DFT results

hydroxylated α-cristobalite SiO₂(101) (single silanols, 4.9 OH/nm²), band of the twist of CH2 bonded to two C (mixed with the rock of CH3 bonded to C; one mode per cell) at the reacting site before the step O-Ru(EtCp)* + N2H4 → O-Ru(NHNH2)* + EtCpH (earlier: Ru(EtCp)(dmpd) binds at O-H and loses dmpd as Hdmpd; dmpd = 2,4-dimethylpentadienyl), cell covering 1.6 square nanometres / r2SCAN+rVV10 (remark: such values missed their lab check in r2SCAN+rVV10) / harmonic vibrational wavenumber ν̃: 1281 cm⁻¹ / ν̃_harm with H replaced by ²H: 978 cm⁻¹